Calculated properties

## Be at the Σ5 (210)[001] symmetric tilt grain boundary in bcc Mo, most stable interstitial site, one solute atom per 0.89 nm²
r2SCAN results
remark: this method missed its lab check
segregation energy from a substitutional site in bulk Mo (negative if bound): -0.65 eV